Calculated properties

According to LAK on r²SCAN geometries, a Zn atom (bonded to 4 O; to 5 O without the defect; 3.81 Å from the defect) at an O vacancy (charge 0; the missing O was bonded to 2 In and 1 Ga; nearest metals In at 1.5 Å, In at 2.0 Å, Ga at 2.9 Å, Ga at 3.2 Å and In at 3.2 Å) in a-InGaZnO<sub>4</sub> at a low density of 5.53 g/cm³ (remark: such values missed their lab check; a learned potential made the glass) has a ⁶⁷Zn NQCC (C_Q) of -22.0 MHz. According to r²SCAN+rVV10, a gain peak (mostly the N-H stretch of NH2 bonded to Hf and Si) in the infrared difference spectrum (after less before, reacting groups only, field normal to the surface, 20 cm-1 line width) of the step N-H* + HfCl4 → N-HfCl3* + HCl on low-cristobalite SiO<sub>2</sub>(101) (NH<sub>2</sub> coverage: 4.9 nm⁻²) (1.6 nm² cell) (remark: not checked against measurements; one of several forms of this termination; the product may have lower forms) has a height-matched single-line IR intensity gained per simulation cell of 10 km/mol. According to PBEsol on HSE06 geometries, a pair made of a C-for-O substitution and an O monovacancy in baddeleyite (zirconia) (charge -1, spin 1/2, on the O site with 4 Zr at a mean 2.21 Å and the O site with 3 Zr at a mean 2.09 Å, about C1 symmetry, nucleus: Zr with 5 O at 2.11 to 2.20 Å and 1 C at 2.12 Å, 4.15 Å from the atom with the most spin) has an integrated spin magnetization in the atom's Voronoi volume of 0.160 electrons. At the RPBE//r²SCAN+rVV10 level, the reaction SiH2Cl2(g) → SiHCl2* + H* (dissociative adsorption) at the two atoms of the upper terrace's last dimer (bare Si and bare Si) on otherwise hydrogen-covered silicon (001)-(2×1) surface with SB steps in the rebonded configuration (4.73 nm² cell) (remark: r2SCAN+rVV10 missed its lab check on barriers) shows an activation energy with respect to the adsorbed reactant of 0.11 eV, an E<sub>TS</sub> relative to separated reactants of 0.33 eV, a reverse activation energy of 2.10 eV and an overall activation energy, largest rise from any state to a later one of 0.33 eV. At the r²SCAN-D4/SMD//B3LYP-D4 with 12 explicit outer waters level, the aqueous half-reaction [CeF(H2O)7]³⁺ + e⁻ ⇌ [CeF(H2O)7]²⁺ (remark: the method's mean absolute error on like measurements is 0.30 V; a structure keeps a stray imaginary mode; Ce's f orbital was held fixed, which can move it by several kJ/mol) shows a standard reduction potential on the SHE scale of 0.98 V. At the ωB97M-V/SMD//B3LYP-D4 level, the HF-mediated splitting of the Hf–O bond in the HfF<sub>3</sub>-OSi(OH)<sub>3</sub> cluster model of hafnium silicate in aqueous media (3 further explicit waters, etchant at 1 mol/L, a path on which the metal first binds the new group) (remark: this method missed its lab check; the change with temperature is unreliable; the metal has fewer neighbors than in many solids, so may react far more easily than its film; the metal may hold too few waters; ωB97M-V's barriers on metals are below measured ones; forms with a further bridge, which can be much lower, were left out) shows a maximum Gibbs energy rise from the reactants or any minimum to a later transition state at 80 °C of 36.0 kJ/mol and a log10 k (Eyring, per bond, k in s⁻¹, 80 °C, 1 M etchant) of 7.5. According to ωB97X-D3(BJ), gaseous InClBr2⁺ (doublet, cation of: dibromochloroindium) has a harmonic normal-mode frequency no. 1 of 6 counted from the lowest of 56 cm-1, a harmonic normal-mode frequency no. 2 of 6 counted from the lowest of 77 cm-1, a harmonic normal-mode frequency no. 3 of 6 counted from the lowest of 126 cm-1, a harmonic normal-mode frequency no. 4 of 6 counted from the lowest of 186 cm-1, a harmonic normal-mode frequency no. 5 of 6 counted from the lowest of 263 cm-1 and a harmonic normal-mode frequency no. 6 of 6 counted from the lowest of 460 cm-1. At the DFT (PBEsol) level, wurtzite AlN with Sc on 50% of the cation sites, with the dopants filling whole columns along c (stress-free, Al24Sc24N48 cell, single domain) (remark: uncertain, as one strain is very soft; functionals disagree widely) shows a piezoelectric modulus d<sub>33</sub> of 388.3 pm/V. According to PBE0-D3(BJ), gaseous [TaCl5]2 has a dipole moment of the molecule, μ of 0.00 D, a HOMO energy, E<sub>HOMO</sub> of -9.09 eV, a calculated HOMO/LUMO gap, ΔE<sub>H</sub>-L of 5.09 eV, a zero-point energy (ZPE) of 37.4 kJ/mol, an absolute entropy at 298 K (standard state) of 612 J/(mol K) and a strongest infrared absorption peak, harmonic wavenumber of 405 cm-1. According to PBEsol on r²SCAN+rVV10 geometries, a slab of hexagonal wurtzite Al<sub>0.67</sub>Sc<sub>0.33</sub>N(0001) in contact on both sides with the Ti-terminated surface of short-circuited TiB<sub>2</sub>(0001) electrodes (8 cation planes thick, ordered alloy with zigzag chains of the rarer cation, AlB2-type TiB2 strained to fit the film, abrupt single-domain model) (remark: the same calculation in HSE06 missed its lab check; the electrode is strained by up to 6.8%; sensitive to spin) has an electron injection barrier at the electrode from which the polarization points away of 0.42 eV, an electron SBH at the interface on the head side of the polarization vector of 1.44 eV, a hole SBH at the interface on the tail side of the polarization vector of 2.52 eV and a Φ<sub>p</sub> (P pointing toward the interface) of 1.50 eV. According to transition-state theory on r²SCAN+rVV10, the etch step (*Ge)2(*GeCl)GeCl + MeOH(g) → (*Ge)2(*GeCl)Ge(OCH3) + HCl(g) (MeOH replacing Cl) on Cl-terminated Ge(100)-(2×1) (one Cl per dimer atom) (1.28 nm² cell) (remark: this method missed its lab check on barriers; the products lie above the transition state; the saddle may be that of another motion) has a decadic logarithm of the barrier-crossing frequency per vacant site in s⁻¹ from the gas at 1 Torr and 25 °C of -3.5, a decadic logarithm of the barrier-crossing frequency per vacant site in s⁻¹ from the gas at 1 Torr and 250 °C of -1.5, a decadic logarithm of the barrier-crossing frequency per vacant site in s⁻¹ from the gas at 1 Torr and 600 °C of -0.3, a log₁₀ of the surface reaction rate constant k (s⁻¹) from the adsorbed state at 25 °C of 2.0, a log₁₀ of the surface reaction rate constant k (s⁻¹) from the adsorbed state at 250 °C of 6.3 and a log₁₀ of the surface reaction rate constant k (s⁻¹) from the adsorbed state at 600 °C of 8.7. At the LAK on r²SCAN geometries level, tellurium-doped InAs (F-43m) with a dopant concentration of 6.6×10²⁰ atoms/cm³ (3.7% of the arsenic replaced) (periodic array of neutral dopants, at the undoped r2SCAN+rVV10 lattice, no spin-orbit coupling) (remark: not checked against measurements) shows a doped-to-undoped band velocity ratio at the Fermi surface, corrected for supercell band folding of 1, a spectral weight of the band crossing E<sub>F</sub> after unfolding of 99 %, a Te-derived fraction of the band at the Fermi level E<sub>F</sub> of 1.9 % and a projected weight of the undoped band on the atom to be replaced, at the Fermi surface of 1.4 %. According to rev-vdW-DF2, the reaction C2* → 2 C* on Ir(111) has a breaking C–C bond length in the transition state of 2.25 Å, a rigid-slab imaginary frequency at the first-order saddle point, given as a positive number of 232 cm-1, a net QTAIM charge on the adsorbate in the transition state of -0.74 e and a change in forward activation energy on including zero-point energy of -0.03 eV. At the r²SCAN + spin-orbit coupling level, orthorhombic YZn<sub>3</sub> (space group Pnma) (r2SCAN structure, axes b < a < c) shows a ballistic conductance per unit area across the (001) plane of 0.318 ×10¹⁵ S/m², a ballistic conductance per unit area across the (100) plane of 0.422 ×10¹⁵ S/m², a ballistic conductance per unit area across the (010) plane of 0.486 ×10¹⁵ S/m², a ballistic conductance per unit area across the (110) plane of 0.471 ×10¹⁵ S/m², a ballistic conductance per unit area across the (101) plane of 0.429 ×10¹⁵ S/m² and a ballistic conductance per unit area across the (011) plane of 0.473 ×10¹⁵ S/m². At the B2GP-PLYP-D3(BJ)//ωB97X-D3(BJ) level, the gas-phase dissociative electron attachment e⁻ + SiH2(NEt2) → SiH2⁻ + NEt2 (remark: not checked against measurements) shows a thermochemical onset at 0 K of 1.99 eV. At the scalar-relativistic PBE0 level, an isolated neutral O–Hg atom pair (lowest electronic state found, relative to the separate atoms) (remark: not checked against measurements) shows an interatomic potential energy U(r) at r = 0.5 Å of 988.5 eV, an interatomic potential energy U(r) at r = 0.6 Å of 543.8 eV, an interatomic potential energy U(r) at r = 0.7 Å of 310.9 eV, an interatomic potential energy U(r) at r = 0.8 Å of 184.3 eV, an interatomic potential energy U(r) at r = 0.9 Å of 111.7 eV and an interatomic potential energy U(r) at r = 1 Å of 67.92 eV. According to ωB97X-D3(BJ), the reactant complex of the gas-phase ligand exchange AlCl3 + Zn(C2H5)2 → Al(C2H5)Cl2 + Zn(C2H5)Cl (singlet) has an Al-H Mayer bond index for the longer of the additional bonds between the reactant fragments of 0.14 and a Σq_Hirshfeld (atoms of reactant 1) of -0.11 e. According to r2SCAN meta-GGA, sapphire (alumina) has an on-site force constant of Al along the softest direction of 20.3 eV/Å², an on-site force constant of Al along the intermediate principal axis of 23.0 eV/Å² and an on-site IFC of Al (stiffest axis) of 23.0 eV/Å². According to ωB97M-V/SMD//B3LYP-D4, the aqueous oxidation of the Ga-As bond of Ga(OH)2(H2O)-AsH2 (a cluster model of GaAs) by H2O2 with H3O⁺ (3 further explicit waters, etchant at 1 mol/L, its parts already together, multistep oxidation) (remark: this method missed its lab check; probably too high, as this functional overestimates saddles with a long O-O bond; includes the metal's uptake of water; the metal may hold too few waters) has a Gibbs energy of the first transition state relative to the separated reactants (As-O forms, O-O breaks and H transfer, 25 °C) of 86.1 kJ/mol. At the RPBE level, monoclinic hafnium oxide (space group P2<sub>1</sub>/c) (baddeleyite structure, axes a < b < c, β = 100°, in shear on (011) along [100], other stresses relaxed) shows a shear stress (true) at 1.4% applied shear strain of 1.33 GPa, a shear stress (true) at 3.5% applied shear strain of 3.20 GPa, a shear stress (true) at 5.2% applied shear strain of 4.62 GPa, a shear stress (true) at 6.1% applied shear strain of 5.23 GPa, a shear stress (true) at 7% applied shear strain of 5.78 GPa and a shear stress (true) at 8.8% applied shear strain of 6.40 GPa. According to r²SCAN+rVV10, an individual Pd atom on the (111) surface of Cu has a shortest distance to an Cu atom at the most stable adsorption site of 2.43 Å, a z<sub>ad</sub> − z<sub>top</sub>(clean) at the lowest-energy site of 1.89 Å, an atoms-in-molecules (AIM) charge at the lowest-energy site of -0.20 e, an abs(μ<sub>spin</sub>) on the adatom (Hirshfeld, lowest site) of 0.00 Bohr magnetons and an energy in the hcp hollow less that in the fcc hollow of 0.032 eV. According to r²SCAN + transition-state theory with r²SCAN vibrations, orthorhombic zirconium disilicide (space group Cmcm) (0.2 at.% excess Zr) (remark: this method missed its lab check on diffusion in compounds; a lower path may exist) has an activation energy for net-transport (not tracer) diffusion of Si along the a axis at 300 °C of 1.37 eV, a log₁₀(D<sub>a</sub> / cm² s⁻¹) for net Si transport at 100 °C (non-tracer) of -21.8, a log₁₀(D<sub>a</sub> / cm² s⁻¹) for net Si transport at 300 °C (non-tracer) of -15.3, a log₁₀(D<sub>a</sub> / cm² s⁻¹) for net Si transport at 400 °C (non-tracer) of -13.5, an a-axis diffusion prefactor D<sub>0</sub> for net transport of silicon, not tracer of 0.0006 cm²/s and an a-axis diffusion activation volume of Si for net transport, not tracer diffusion of 0.21 atomic volumes. At the HSE06-D3(BJ)//r²SCAN+rVV10 level, the reaction NH2* + H2O2 → OOH* + NH3 (surface group's replacement) on amorphous Si2N2O with 1.7 NH2, 3.4 OH and 3.4 NH per nm² (1.18 nm² cell) (remark: not checked against measurements; its edge-sharing tetrahedra may be unusually reactive; one patch of a glass that a learned potential made) shows an activation energy with respect to the adsorbed reactant of 0.79 eV, an E<sub>TS</sub> relative to separated reactants of 0.08 eV and a reverse barrier relative to an intermediate state of 1.03 eV. According to CCSD(T)//ωB97X-D3(BJ), the gas-phase dissociative electron attachment e⁻ + HfOF2 → HfF2 + O⁻ (remark: not checked against measurements; the spin-orbit correction may lower a closed shell slightly too much) has a thermochemical onset at 0 K of 5.35 eV. According to r2SCAN meta-GGA, an In atom (neighbours O at 2.11, 2.13, 2.27, 2.30 and 2.34 Å; H at 1.85 Å; nearest metal Zn at 3.05 Å; 1.85 Å from the defect) at an O vacancy holding one H (charge -1; as H on metal; the missing O was bonded to 4 In; nearest metals In at 1.9 Å, In at 2.0 Å, In at 2.3 Å, In at 2.3 Å and Ga at 3.5 Å) in a-In–Ga–Zn–O with cation ratio In:Ga:Zn = 3:1:2 (remark: such values missed their lab check, which had only other elements; a learned potential made the glass; metals trap two of the electrons, and in HSE06 such forms are almost never as stable as charge +1) has an indium-115 quadrupolar coupling C_Q of 261 MHz and an asymmetry η<sub>Q</sub> of the quadrupole coupling tensor of 0.69. At the PBE0-D3(BJ)//ωB97X-D3(BJ) level, the gas-phase DEA reaction SnCl<sub>3</sub>I + e⁻ → SnCl<sub>2</sub>I + Cl⁻ (remark: not checked against measurements) shows a thermochemical onset at 0 K of -0.11 eV. According to RPBE//rev-vdW-DF2, SiHN(C(CH<sub>3</sub>)(NCH<sub>3</sub>))(CH<sub>3</sub>)* on NiSi(111) (Ni/Si termination) (remark: the same calculation in rev-vdW-DF2 missed its lab check; the surface itself rearranges) has a ΔE<sub>form</sub> (ref. CH<sub>4</sub>(g), NH<sub>3</sub>(g), SiH<sub>4</sub>(g), H<sub>2</sub>(g)) of 4.74 eV. At the DFT (PBEsol) level, In migration by the vacancy mechanism in fluorite-type CoSi2 (space group Fm-3m) (path: the lowest for long-range travel, on Co's site, paired with a vacancy of Co) (remark: not checked against measurements) shows an E<sub>m</sub> of 3.04 eV, an activation volume for migration (positive when the barrier increases with pressure) of 5.1 Å³, a biaxial strain sensitivity of the activation energy for migration, (001) plane, tension positive, signed minimum over orientations of -101 meV/%, a maximum ∂E<sub>m</sub>/∂ε<sub>biax</sub> over orientations, (001) plane, tensile strain positive of 25 meV/%, a minimum strain derivative of the migration barrier over orientations, uniaxial stress along [100] (tensile strain positive) of -61 meV/% and a (∂E<sub>m</sub>/∂ε)_max over orientations, uniaxial stress along [100], tension positive of 17 meV/%. At the LAK on r²SCAN geometries level, a Zn atom (bonded to 5 O; 3.37 Å from the defect) at an O vacancy (charge 0; the missing O was bonded to 1 In, 1 Ga and 2 Zn; nearest metals Ga at 1.4 Å, Zn at 1.4 Å, In at 2.5 Å, Zn at 2.7 Å and Zn at 3.4 Å) in amorphous In-Ga-Zn oxide (In:Ga:Zn = 1:3:2) (remark: such values missed their lab check; a learned potential made the glass) shows a ⁶⁷Zn NQCC (C_Q) of 25.3 MHz. According to PBE0-D3(BJ)//ωB97X-D3(BJ), the gas-phase ion-pair formation e⁻ + HfCp(OMe) → HfCp⁺ + OCH3⁻ + e⁻ (remark: not checked against measurements; a ground state's spin is unsure) has a thermochemical onset at 0 K of 9.63 eV. According to r2SCAN meta-GGA, a pair made of the H interstitial and an O interstitial in beta-gallium oxide (space group C2/m) (charge +1, at a 3-fold site of O, C1 symmetry, atom: the defect's O, with 1 O, 1 H and 1 Ga as neighbours) has a maximum eigenvalue of the atom's 3×3 on-site Hessian block (all other atoms frozen) of 38.0 eV/Å², a second-largest eigenvalue of the single-atom Hessian (all other atoms frozen) of 16.3 eV/Å² and a self-force constant along the softest principal axis with the rest of the lattice frozen of 2.72 eV/Å². At the r²SCAN+rVV10 level, HfCp2Cl2 adsorbed on Co(0001), with a full layer of H in fcc hollows (coverage 1.19 per nm², intact) shows a total Bader charge summed over the adsorbate atoms, net of nuclear charge of -0.02 e, an adsorbate-induced work function change of 0.19 eV and an absolute Hirshfeld spin moment of the adsorbate of 0.00 Bohr magnetons.